Simulation summary

r2SCAN+U predicts that monoclinic Ba3 Fe2 O21 Ta6 in C2/c has a mean atomic volume of 14 Å3/atom.